Formula & Symmetry & System & Theory & Result \\
\hline
NiCuAl2Si2 & P-4m2 & pair: Cu Ni & a learned potential & lowest antisite-pair formation energy from a machine-learning interatomic potential 0.04 eV; relative energy of the lowest alternative ordering in a small cell (MLIP) -1 meV atom⁻¹ \\
BiScO4 & P2/c & - & r2SCAN meta-GGA & volume per atom 12.6 A^3/atom \\
Cu2BeF6 & Pnma & - & DFT (PBEsol) & B0 29 GPa \\
CsPtBr3 & C2/m & - & r2SCAN+rVV10 & magnetization M 0.00 μ_B/atom \\
triclinic MgP8Sc & P-1 & - & DFT (PBEsol) & magnetization M 0.00 μ_B/atom \\
PbHfO3 & R3c & - & r2SCAN meta-GGA & magnetization M 0.00 μ_B/atom \\
tetragonal InK2NbS4 & I-42m & - & the Bethe-Salpeter equation (on r2SCAN's bands) & S1 exciton binding energy (BSE) 0.603 eV; energy of the first bright exciton relative to the lowest singlet exciton 118 meV; total oscillator strength per unit volume of the lowest-energy bright exciton 2.11 per nm³; polarization-maximized oscillator strength of the lowest bright excitonic transition 6.3 per nm³; singlet–triplet energy gap ΔEST 42.0 meV \\
SrCu2As2 & I4/mmm & - & DFT (PBEsol) & density ρ 6.58 g cm⁻³; D(EF) 0.40 per eV per atom \\
orthorhombic BiCsF6K2 & Pmmm & - & HSE06 hybrid DFT & theoretical E_gap 5.84 eV \\
orthorhombic Cd2O4Pb & Pbam & - & HSE06 hybrid DFT & theoretical minimum direct band gap 1.27 eV \\
BiAlBr6 & R3 & - & r2SCAN+rVV10 & magnetization M 0.00 μ_B/atom \\
orthorhombic HLaSi & Cmcm & - & r2SCAN meta-GGA & electron-phonon resistivity at 300 K 34.2 micro-ohm cm \\
monoclinic Bi4O13Re2 & P21 & - & r2SCAN meta-GGA & magnetization M 0.00 μ_B/atom \\
tetragonal AsSiTe2Zr2 & P-4m2 & - & r2SCAN+rVV10 & E_form -0.98 eV atom⁻¹ \\
monoclinic Na2O7Ti3 & P21/m & - & r2SCAN+rVV10 & magnetization M 0.00 μ_B/atom \\
Li2FeTcO6 & R-3 & - & r2SCAN+U & magnetization M 0.00 μ_B/atom \\